Computed values

compound; space group; theory; bulk modulus [GPa]
TiIrCu4; F-43m; r2SCAN; 202
RbCs5As2; P3m1; r2SCAN; 11